Computed values

formula	symmetry	system	functional	remark	result
Cr(CO)6 adsorbate on the clean (111) surface of iridium	-	coverage 0.98 per nm², intact	rev-vdW-DF2	the same calculation in r2SCAN+rVV10 missed its lab check; at best metastable, as a reacted form is lower in r2SCAN+rVV10	energy of adsorption, negative when adsorption is favorable -0.35 eV
vanadium on B's site in free-standing monolayer h-BN	-	-	dielectric-dependent range-separated hybrid r2SCAN	such values missed their lab check	(+1/0) thermodynamic transition level above the valence band edge 2.04 eV; (+1/0) transition level referenced to vacuum -5.81 eV; (0/-1) thermodynamic transition level above the valence band edge 5.36 eV; (0/-1) transition level referenced to vacuum -2.49 eV
complex between the products ReF5 and HF of the gas-phase ReF6 + H abstraction reaction	-	triplet	ωB97M-V//ωB97X-D3(BJ) (ωB97X-V for some structures)	not checked against measurements; strong spin-orbit coupling is left out	ΔH(298 K) relative to separated reactants -250.5 kJ mol⁻¹
niobium (Nb)	#229	migration of a substitutional Cr impurity atom into a neighboring V_Nb, 2.86 Å jump with fractional vector 0.5, 0.5, 0.5	PBEsol + a wind-force scattering model	the same calculation in r2SCAN missed its lab check; its sign is often wrong in transition metals	electromigration wind-force coefficient K, Z*_wind × ρ, with j parallel to the jump vector (negative = force in the direction of electron flow) 67 μΩ-cm
model 2 of the a-SiO2/a-InGaZnO4 interface with a nearby oxygen vacancy	-	5.5 Å into the amorphous InGaZnO4 from interface 2, at a site bonded to 3 Ga + 1 In	r²SCAN	one site in one model; one charge is only metastable; not converged with the cell's size; a lower structure may be missing; the same calculation in HSE06 missed its lab check	trap energy ET − EV for the +2/+1 transition, with respect to the a-InGaZnO4 valence band 2.93 eV
clean amorphous InGaZnO4 surface	-	surface Zn atom (bonded to 3 O, and to Cl of the adsorbate; 1.7 Å below the adsorbate-free surface's top heavy atom) beside intact adsorbed AlCl3, coverage 0.86 per nm²	PBEsol ΔSCF on r2SCAN+rVV10 geometries	its lab check passed, but had no case like this; one small patch, and a learned potential made the glass; its calibration, in a metal, may not carry over	Zn 2p3/2 core-level binding energy (CLBE, from the surface's pre-adsorption vacuum level, aligned to one measured peak) 1027.52 eV
Cu substituting for one Al atom at a depth of 2.2 Å in Al/Rh-terminated RhAl(110)	-	-	rev-vdW-DF2	run without spin, though it may be magnetic	Cu z-coordinate relative to the top atoms of the clean slab (positive towards vacuum) -2.23 Å; Cu displacement from the ideal lattice site 0.05 Å; nearest Cu–Rh separation 2.54 Å; nearest Cu–Al separation 2.93 Å; Cu Bader charge 0.12 e; max. host atom displacement 0.09 Å
Co at the coincidence interface of Rh(111) with Ta-terminated WC-type TaN(0001)	-	one solute atom per 1.00 nm², matched at 16:13 surface cells, rotated by 13.9°, TaN strained by 1.5% and 1.5%	r²SCAN	this method missed its lab check; an idealized interface, with no sites tried inside the TaN; the host has moments that may be an artifact; the conductor would break within itself first	ΔW_sep per solute atom (Rice-Wang), solute on the Rh fracture surface, negative for embrittlement -0.21 eV; W_sep(segregated) − W_sep(clean), solute on the Rh free surface -0.03 J/m²